Calculated properties

With Meep, on r²SCAN, we obtain for hexagonal Y5Sn3 in P6_3/mcm, #193 (gap: HSE06) a mask's best-focus shift between two pitches of 10.9 nm and an image contrast of the mask's dense lines of 92.6 %.